Formula & Space group & System & Functional & Remark & Result \\
\hline
AgSn & P6$_{3}$/mmc & - & r2SCAN meta-GGA & - & a-axis lattice constant 4.368 Å; lattice constant c 5.599 Å; theoretical density 8.133 g cm⁻³; average nearest-neighbor distance ⟨d$_{NN}$⟩ 2.842 Å; mean bond length at the Ag site for 8-fold coordination 2.863 Å \\
ordered Cd$_{0.75}$Hg$_{0.25}$S & P1 & neutral S vacancy (site 1 of 8), 32 atoms/cell & ωB97X & - & calculated largest energy gap near the Fermi level 6.552 eV; calculated energy gap between occupied and unoccupied states 6.552 eV \\
ordered Na$_{0.5}$Li$_{0.5}$FeP & P4mm & substitutional Sb impurity at the P site (site 2 of 2), 1 out of 8 & PBEsol+DMFT & - & long-time d-shell moment in the paramagnet (maximum over sites) 0.274 Bohr magnetons; maximum instantaneous local moment of a d shell 1.726 Bohr magnetons \\
TlLi$_{3}$ & Fm$\bar{3}$m & - & TASK & - & mean density of states in a window of roughly ±0.4 eV centred on E$_{F}$ 0.356 states/eV per atom \\
Ni$_{3}$La$_{3}$Ge$_{2}$ & Cmcm & (1 1 0) surface, 7.8 Å thick film & r2SCAN meta-GGA & - & surface energy σ 1.1 J/m² \\
Pd$_{13}$Fe$_{3}$ & Amm2 & neutral Pd vacancy (site 4 of 7), 32-atom supercell, Pd-rich conditions & r2SCAN meta-GGA & - & formation enthalpy 1.4 eV \\
BaAg3In & I4mm & - & r2SCAN meta-GGA & - & mean density of states in a window of roughly ±0.4 eV centred on E$_{F}$ 0.460 states/eV per atom \\
ZrYB$_{4}$ & P6/mmm & - & HSEsol & - & mean density of states in a window of roughly ±0.2 eV centred on E$_{F}$ 0.190 states/eV per atom \\
Ca4AlSn3 & I4/mcm & (101) surface, 10.6 Å film & r2SCAN meta-GGA & - & valence band maximum below the vacuum level 3.4 eV \\
LaRuFeP2 & I-4m2 & (100) surface, 9.8 Å film & HSE06 hybrid DFT & doubtful: it includes the strain energy of another functional's geometry & surface energy σ 1.8 J/m² \\
Pt$_{2}$Fe & I4/mmm & (1 0 1) surface, 13.2 Å thick film & GGA-PBEsol & - & mean density of states in a window of roughly ±0.2 eV centred on E$_{F}$ 0.820 states/eV per atom; spin polarization near the Fermi level -25.14 %; max. atomic spin moment m$_{s}$ 3.129 Bohr magnetons \\
Sn$_{2}$Ni$_{3}$ & R$\bar{3}$m & (10$\bar{1}$1) surface, 4.4 Å thick film & HSE06 hybrid DFT & doubtful: it includes the strain energy of another functional's geometry & surface energy σ 1.3 J/m² \\